Calculated properties

When orthorhombic ScHf2Ir2PtBiSb2 (space group Imm2, #44) is calculated with Meep, on r²SCAN with the gap of HSE06, the extinction ratio of the wire grid at 365 nm is 62.0 dB and the optical transmission through the wire-grid polarizer (WGP) at 365 nm is 57 %.

When orthorhombic CuPd3O4 (space group Pnnm, #58) is calculated with Meep, on r²SCAN+U with the gap of HSE06, the extinction ratio of the wire grid at 365 nm is 20.9 dB and the optical transmission through the wire-grid polarizer (WGP) at 365 nm is 70 %.

We ran Meep, on r²SCAN on C40 NbSi2 (gap: HSE06, wavelength: 365, period: 100, width: 30, height: 200) (remark: a lower bound) and found that its extinction ratio of the wire grid at 365 nm is 67.0 dB.

We ran an index that was given by hand on tetragonal W2CuAl5 (space group P-4m2, #115) (gap: HSE06, wavelength: 365, period: 100, width: 30, height: 150) (remark: a lower bound, with an index that was given by hand) and found that its extinction ratio of the wire grid at 365 nm is 67.6 dB.